DFT results

Calculations on the reaction O-H* + HfCp(NMe2)3 → O-Hf(C5H5)(NMe2)2* + HNMe2 (HfCp(NMe2)3 = (cyclopentadienyl)tris(dimethylamido)hafnium) at a full inhibitor layer of trimethoxy(phenyl)silane (bound by SiPh(OMe)3 + H* → SiC8H11O2* + CH4O; 2.5 per nm²), less one molecule per cell, on OH-terminated amorphous HfO2 (6.7 OH nm⁻²) (1.19 nm² of surface per supercell) with r²SCAN+rVV10 (remark: a surface atom is drawn up, over an unknown barrier; an unconfirmed saddle; one patch of a glass that a learned potential made; the reference layer relaxed to a lower form) yield a Bader partial charge on the reacting O atom in the transition-state structure of -1.32 e, a Bader partial charge on the reacting H atom in the transition-state structure of 0.56 e, a Bader partial charge on the reacting Hf atom in the transition-state structure of 2.44 e and a Bader partial charge on the reacting N atom in the transition-state structure of -1.25 e.

With r²SCAN+rVV10, we obtain for the reaction O-H* + HfCl4 → O-HfCl3* + HCl at a full inhibitor layer of (dimethylamino)dimethyl(octyl)silane (bound by SiMe2(nOct)(NMe2) + H* → SiC10H23* + C2H7N; 2.8 per nm²), less one molecule per cell, on OH-terminated amorphous SiO2 (4.1 OH nm⁻²) (1.45 nm² of surface per supercell) (remark: an unconfirmed saddle; one patch of a glass that a learned potential made; the reference layer relaxed to a lower form; the slab has a lower form) a Bader partial charge on the reacting O atom in the transition-state structure of -1.48 e, a Bader partial charge on the reacting H atom in the transition-state structure of 0.46 e, a Bader partial charge on the reacting Hf atom in the transition-state structure of 2.49 e and a Bader partial charge on the reacting Cl atom in the transition-state structure of -0.47 e.